Simulation summary

With DFT (PBEsol), we obtain for Ni$_{2}$Pt$_{3}$Pd$_{2}$ [I4mm] (in the unit cell of Co$_{2}$Pt$_{3}$Ni$_{2}$) a theoretical bandgap of 0.00 eV.
Calculations on AlGaIn4N6 [P3] with PBEsol+D3(BJ) yield a theoretical bandgap of 0.51 eV.
With TASK, we obtain for AlZn$_{2}$CuTe$_{4}$ [C2] a theoretical bandgap of 2.21 eV.
Calculations on Nb2WCo5Ni4 [Pmm2] with r2SCAN meta-GGA yield a theoretical bandgap of 0.00 eV.
Calculations on IrCo$_{3}$Ag$_{4}$Te$_{8}$ [R$\bar{3}$m] with r²SCAN+SOC yield a theoretical bandgap of 0.00 eV.
With rVV10, we obtain for Ba$_{2}$Ge$_{2}$AsP$_{3}$ [C2] (-0.8% [001] uniaxial strain) a theoretical bandgap of 0.40 eV.
Calculations on Cd$_{5}$FeY [P4/mmm] ((110) biaxial strain, ε = +1.6%) with PBEsol+DMFT (remark: not the ground state) yield a theoretical bandgap of 0.00 eV.
With DD-RSH-CAM, we obtain for C8H10N2O6 [P1] (at 1.5 GPa) a theoretical bandgap of 6.68 eV.
Calculations on SnZnCu$_{2}$S$_{4}$ [Ama2] with HSE06 hybrid DFT yield a theoretical bandgap of 1.01 eV.
With TASK, we obtain for Pd$_{2}$Ti [I4/mmm] (-3% [100] uniaxial strain) a theoretical bandgap of 0.00 eV.
With HSE06 hybrid DFT, we obtain for CdCu3S3Se [Pmm2] a theoretical bandgap of 0.00 eV.
With HSE06 hybrid DFT, we obtain for Bi$_{2}$S$_{3}$ [Pccn] ((001) biaxial strain, ε = +1.6%) a theoretical bandgap of 2.49 eV. When unstrained Bi2S3 (Pnma) is measured, the band gap is 1.3 eV (298 K).